Computed values

[DFT-r2SCAN] Si-doped AlSb (F-43m, 6.25% of Al sites substituted, 1.1×10²¹ cm⁻³), periodic array of neutral dopants, at the undoped r2SCAN+rVV10 lattice, site symmetry -43m (remark: not checked against measurements): average bond length around Si = 2.663 Å, Si offset from the regular lattice position = 0.00 Å, ⟨d_NN⟩ of the replaced atom in the pure host = 2.667 Å
[PBE0-D3(BJ)/SMD//B3LYP-D4] H3O⁺-assisted cleavage of the Ga–N bond by HF in water for the GaCl2(H2O)-NHGa(OH)2(H2O) cluster model of GaN, 3 further explicit waters, etchant at 1 mol/L, its parts already together, a path on which the metal first binds the new group (remark: this method missed its lab check; includes the metal's uptake of water; the metal may hold too few waters; forms with a further bridge, which can be much lower, were left out): relative Gibbs energy of the pre-reactive complex (25 °C, separated reactants as zero) = -30.0 kJ mol⁻¹, Gibbs free energy of the first transition state (Ga-F bond formation) relative to the separated reactants at 25 °C = -10.6 kJ mol⁻¹, Gibbs free energy of the intermediate (bond intact, new non-water ligand on the metal) relative to the separated reactants at 25 °C = -34.9 kJ mol⁻¹, Gibbs free energy of TS2 (Ga–N bond cleavage) relative to the separated reactants at 25 °C = 33.6 kJ mol⁻¹, free energy of the product complex with respect to the isolated reactants at 25 °C = -54.5 kJ mol⁻¹
[DFT-r2SCAN] Ga-Zn-O in the amorphous phase (Ga:Zn at. ratio 1:2), Zn atom (bonded to 4 O; 2.61 Å from the defect) at an O vacancy (charge +2; the missing O was bonded to 1 Ga and 2 Zn; nearest metals Ga at 1.9 Å, Zn at 2.6 Å, Zn at 3.0 Å, Ga at 3.0 Å and Zn at 3.6 Å) (remark: not checked against measurements; a learned potential made the glass; without the cell's charged background, about 0.2 eV higher per unit of positive charge; with the core hole its sign may differ): Zn 1s XPS binding energy shift (initial-state approximation) referenced to the mean of all Zn sites in the defect-free film = -0.41 eV, change in the atom's initial-state Zn 1s binding energy on introducing the defect = -0.04 eV
[HSE06//r2SCAN+rVV10] SrO-terminated tetragonal SrTiO3 (001), bare before modification, with 2.5 O/nm² substituted by 2 Br each, reaction O(surface) + 2 HBr(g) → 2 Br(surface) + H2O(g), 1.21 nm² cell (remark: not checked against measurements; a rebuilt layer, which a real surface needn't reach): cumulative average reaction energy up to this coverage, starting from zero = -3.17 eV, average ΔE of reaction over the coverage range from 0.8 per nm² to the present coverage = -2.84 eV